Calculated properties

Compound & System & Functional & Remark & Quadrupole coupling C_Q of ¹⁷O [MHz] \\
\hline
amorphous InGaZnO$_{4}$ quenched at 270 K/ps & O atom (bonded to 2 In and 2 Zn; 2.69 Å from the defect) at an O vacancy holding two H (charge 0; as two H on metals; the missing O was bonded to 2 Ga and 1 Zn; nearest metals Zn at 1.8 Å, Ga at 2.0 Å, Ga at 2.2 Å, In at 3.6 Å and Zn at 3.7 Å) & HSE06 on r2SCAN geometries & such values missed their lab check; a learned potential made the glass; includes a lasting rearrangement of the glass & 1.24 \\